Computed values

At the r²SCAN+rVV10 level, C24H36N2NiO8 (space group P1) shows a net spin moment of 0.03 μ_B/atom. According to r2SCAN, Ru6Zr5Sb (space group No. 71) has a λ_dip (reflectance) of 660 nm and a reflectance at the local minimum of the reflection spectrum of 49 %. According to r2SCAN, BaCuPuS3 (space group Cmcm) has a per-atom electron population of the occupied Ba(5p) states of 6.0, a barium 5p band centre (filled states only, valence band top at zero) of -13.76 eV, a per-atom electron population of the occupied Cu(3d) states of 9.7, a copper 3d band centre (filled states only, valence band top at zero) of -2.69 eV, a per-atom electron population of the occupied Pu(6d) states of 2.2 and a per-atom electron population of the occupied Pu(5f) states of 5.4. At the r2SCAN level, FeSi-type chromium monosilicide shows a slope of ln(magnetic moment) vs. ln(volume) of 2.42 and an inverse volume compressibility of 158 GPa. According to r2SCAN, TcCs2ClF5 (space group No. 107) has a formation enthalpy of -2.67 eV atom⁻¹. According to r2SCAN, AlGa6Ag (space group No. 2) has a N(EF) of 0.32 per eV per atom. At the r²SCAN with spin–orbit coupling level, Bi2Mg2KRb (space group No. 99) shows a hole-band spin splitting of 0.00 meV and an energy separation of the spin-split conduction bands of 0.00 meV. According to r²SCAN+rVV10, Pr2Br5 (space group P21/m) has a B0 of 29 GPa. According to HSE06, EuNiB3O7 (space group Cmme) has a computed bandgap of 0.89 eV. At the r2SCAN level, IrPtGa2 (space group P4/mmm) shows a 11 component of the elastic stiffness tensor in Voigt notation of 377 GPa, a 12 component of the elastic stiffness tensor in Voigt notation of 107 GPa, a 13 component of the elastic stiffness tensor in Voigt notation of 171 GPa, a 33 component of the elastic stiffness tensor in Voigt notation of 281 GPa, a 44 component of the elastic stiffness tensor in Voigt notation of 21.8 GPa and a 66 component of the elastic stiffness tensor in Voigt notation of 47.8 GPa. At the r2SCAN level, RaAg4S3 (space group Cmcm) shows a per-atom electron population of the occupied Ag(4d) states of 9.8, a silver 4d band centre (filled states only, valence band top at zero) of -4.00 eV, a per-atom electron population of the occupied S(3p) states of 5.1 and a sulfur 3p band centre (filled states only, valence band top at zero) of -2.76 eV. According to r2SCAN, GaAuMn (space group No. 187) has a magnitude of the Ga quadrupole coupling constant of 38.7 MHz and a highest Ga NQR frequency of 19.4 MHz. At the r²SCAN+U level, AlNiMg30O32 (space group No. 123) shows an energy above the hull (EAH) of 33 meV atom⁻¹ and a density of 3.71 g/cm^3. At the r²SCAN+rVV10 level, K4La3CeS8 (space group R-3m) shows a per-atom electron population of the occupied K(3p) states of 6.0, a potassium 3p band centre (filled states only, valence band top at zero) of -14.38 eV, a per-atom electron population of the occupied La(5d) states of 1.7, a per-atom electron population of the occupied La(4f) states of 0.2, a lanthanum 4f band centre (filled states only, valence band top at zero) of -2.47 eV and a per-atom electron population of the occupied Ce(5d) states of 1.7. At the r²SCAN+rVV10 level, C5H8O7P2S2 (space group No. 15) shows an E(VB) − E(VB−1) of 0.30 eV. At the r2SCAN level, Mo4NbSc (space group No. 216) shows a real permittivity ε′ at 633 nm of 0.58 and an imaginary part of the dielectric constant at a wavelength of 633 nm of 42. According to r2SCAN, V2CaBaO7 (space group No. 62) has a conduction-band effective mass along b of 2.8 m_0 and a c-axis electron effective mass of 3.6 m_0. At the r2SCAN level, ScY6La5 (space group No. 12) shows a per-atom electron population of the occupied La(5d) states of 2.5, a centroid of the occupied La 5d PDOS (EF = 0) of -0.98 eV, a per-atom electron population of the occupied La(4f) states of 0.1, a centroid of the occupied La 4f PDOS (EF = 0) of -0.59 eV, a per-atom electron population of the occupied Y(4d) states of 1.9 and a centroid of the occupied Y 4d PDOS (EF = 0) of -0.90 eV. At the r2SCAN level, Pt5PdFe6 (space group No. 71) shows a DOS at the Fermi level (SOC included) of 0.63 per eV per atom. According to r2SCAN, Ag3Y3SbS8 (space group No. 166) has a 11 component of the elastic stiffness tensor in Voigt notation of 121 GPa, a 12 component of the elastic stiffness tensor in Voigt notation of 46.6 GPa, a 13 component of the elastic stiffness tensor in Voigt notation of 40.3 GPa, a 33 component of the elastic stiffness tensor in Voigt notation of 71.2 GPa, a 44 component of the elastic stiffness tensor in Voigt notation of 8.1 GPa and a 14 component of the elastic stiffness tensor in Voigt notation of 2.4 GPa. According to r2SCAN, GaCa3Si3 (space group No. 44) has a ρλ product along the least favorable axis of 79.3 ×10⁻¹⁶ Ω m². According to r²SCAN+U+rVV10, ReNiF6 (space group No. 2) has a DOS effective mass md* of the conduction band of 7.8 m_0, an effective density of states in the conduction band at 300 K of 5.4e+20 cm^-3, an energy separation to the next conduction band of the same spin of 0.17 eV, a hole effective mass of 11 m_0, a hole density-of-states effective mass of 11 m_0 and a valence band effective density of states Nv at 300 K of 9.3e+20 cm^-3. According to r2SCAN, LaPt2In5 (space group Immm) has a per-atom electron population of the occupied La(5d) states of 1.9, a centroid of the occupied La 5d PDOS (EF = 0) of -2.53 eV, a per-atom electron population of the occupied La(4f) states of 0.2, a centroid of the occupied La 4f PDOS (EF = 0) of -1.66 eV, a per-atom electron population of the occupied Pt(5d) states of 9.0 and a centroid of the occupied Pt 5d PDOS (EF = 0) of -3.65 eV. According to r2SCAN, Al3Cu2Ni (space group No. 123) has a formation enthalpy of -0.38 eV atom⁻¹.